DFT results

Nb4InB2P [P-6m2], (11-20) surface, 6.5 Å film
functional: PET-OMAD-S (machine-learned potential)
E_surf: 2.7 J m⁻²

Ni₃RhSi₂ [Pmc2₁], (110) face, film thickness 9.6 Å
functional: optPBE-vdW
WF: 4.8 eV

AlBaGa [P4/nmm], In_Ga, 1 in every 8 substituted
functional: DFT-PBEsol
energy of substitution: 0.2 eV

Cd₂MgSSe₂ [P3m1], Bi_Se (next to 3 Cd and 3 Mg), 1 in every 18 substituted
functional: DFT-HSE06
largest on-site spin moment: 0.274 μB

InIr₂Nb₂ [P4/mbm], (100) face, film thickness 11.5 Å
functional: DFT-PBEsol
density of states N(E) averaged over approximately E_F ± 0.2 eV: 0.804 states/eV per atom

AsCd₄ISe₂ [I-42m], Te_Se, 1 in every 8 substituted
functional: PET-MAD-S 1.6 (machine-learned potential)
energy of substitution: 0.3 eV

WRh5 [P-62m], neutral W vacancy, 36-atom cell, W-rich
functional: MS-PBEl
remark: doubtful: it includes the strain energy of another functional's geometry
E_form: 3.6 eV

Pt5AgZn4 [P4/mmm], neutral Ag-on-Pt antisite (site 2 of 3), 40-atom cell, from the pure elements
functional: SOGGA
remark: doubtful: it includes the strain energy of another functional's geometry
E_form: 0.7 eV

CoPt₅, (110) film, ≈8-Å-thick layer, film plane {100} in the underlying cubic frame, outermost Co exchanged for Fe
functional: DFT (LDA)
magnetic moment: 0.5 μB per atom

MoReS₆Ta [Cm]
functional: PET-OMAD-S+D3(BJ) (machine-learned potential)
volume per atom: 16 Å3/atom

CoMo₃Ni₂Si₃ [Imm2], (100) face, film thickness 7.4 Å
functional: r2SCAN+rVV10
density of states N(E) averaged over approximately E_F ± 0.2 eV: 0.704 states/eV per atom

CdS₅SeZn₅ [Cm], neutral V_S (site 4 of 5), supercell size: 36 atoms
functional: r2SCAN+D4
calculated largest energy gap near the Fermi level: 1.722 eV
calculated HOMO-LUMO gap: 1.722 eV